Calculated properties

AgTi₂ (No. 139), gold at the silver position (Au(Ag)), 1 out of 9 / DFT (LDA) / a-axis length 2.851 Å / average nearest-neighbor distance at the 12-coordinate dopant site 2.853 Å / relative variation of the volume per atom 0.009 %